Calculated properties

* La2Rh3Ge (R-3m), In substituting for Ge, 1 in 4: r²SCAN density of electronic states g(E) within roughly 0.4 eV on either side of the Fermi level 0.490 states/eV per atom
* orthorhombic Ca5Si2Bi (Fmmm), neutral bismuth vacancy, 32-atom cell: GGA-PBEsol density of electronic states g(E) within roughly 0.4 eV on either side of the Fermi level 0.417 states/eV per atom
* Cs2PdTe2 (Immm), (010) surface, 12.3 Å film: HSE ionisation energy 4.04 eV
* rhombohedral AlTi2C (R-3m), neutral interstitial nitrogen, 28-atom cell, from the pure elements: PET-OMAD-S (machine-learned potential) E_f -1.67 eV
* cubic TlNaRb2F6 (Fm-3m), neutral thallium vacancy, 40-atom cell, from the pure elements: MACE-MPA-0 (machine-learned potential) (remark: doubtful: the cell's symmetry or starting geometry may have kept it from a lower structure) E_f 9.21 eV
* orthorhombic Rh8ZrSb2 (Immm), (001) surface, 18.2 Å film: r²SCAN E_vac − EF 4.80 eV
* rhombohedral TiBaO3 (R3m), magnesium on the barium site, 1 in 9: HSE calculated maximum bandgap in the neighbourhood of the Fermi energy 4.120 eV, calculated occupied-unoccupied gap 4.120 eV [experiment: undoped TiBaO3 (tetragonal, P4mm): band gap = 3.2 eV]
* trigonal Sn2Zr2SSe7 (P3m1): HSE06+D3(BJ) (remark: doubtful: it includes the strain energy of another functional's geometry) E_f -1.00 eV per atom
* Pt4YGe, slab model of the (001) surface, about 14 Å thick (on the ordered crystal's own axes), with Sc for the outermost Y: r²SCAN E_vac − EF 4.29 eV
* CsAlSe2 (C2/c), (001) surface, 22.2 Å film: WC E_vac − E_CBM 2.49 eV
* FeGa3 (P42/mnm), Na substituting for Ga (3-fold site), 1 in 24: GGA-PBEsol energy of substitution 2.20 eV
* tetragonal MgSO4 (I-4), vanadium on the sulfur site, 1 in 4: GGA-PBEsol reflectivity R(λ = 589 nm) 6.169 %, refractive index n (λ = 589 nm) 1.639, k at 589 nm 0.150, refractive index n (λ = 193 nm) 1.573, k at 193 nm 0.080
* monoclinic CuLa6Se5 (C2/m), (010) surface, 6.4 Å film: HSEsol calculated band gap 0.00 eV
* tetragonal NbHfAlO6 (P42nm): HSE volume per atom 11.0 Å³/atom
* tetragonal GaRh2CaSi (I4mm), (100) surface, 8.2 Å film: r²SCAN calculated band gap 0.00 eV
* CuScSe2, slab model of the (110) surface, about 11 Å thick (on the ordered crystal's own axes), with Te for the outermost Se: HSEsol calculated band gap 1.48 eV